Calculated properties

## Zr3GeO8 (space group No. 121)
HSE results
electronic permittivity: 4.49
lowest optical vibration at Γ: 129 cm⁻¹
highest vibration at Γ, with the longitudinal shift: 812 cm⁻¹

## Ag2HgSnTe4 (space group No. 121)
r2SCAN+rVV10 results
density: 6.51 g/cm³
energy above competing phases: 20 meV/atom
cohesive energy: 2.71 eV/atom
states at Fermi level: 0.01 per eV per atom

## Gd3Ga5O12 garnet, H_i
r²SCAN results
volume that one added H atom takes up: 7.6 Å³
change of the cell's net moment with one H atom added: 0.03 μB

## Ba3InO (space group No. 221)
r²SCAN results
volume: 33.5 Å³ per atom